Computed values

triclinic CaGd4O7 (space group P-1, No. 2) / a test of r2SCAN's magnetic order (no splitting calculated) (remark: not an altermagnet) / HSE06 mean altermagnetic band splitting: 0.000 eV